Task: estimate the PBEsol result for a neutral O vacancy (5-fold site) in tetragonal sodium uranium oxide Na4UO5 (I4/m, no. 87) (40-site supercell).
Answer: maximum host-atom displacement 0.273 Å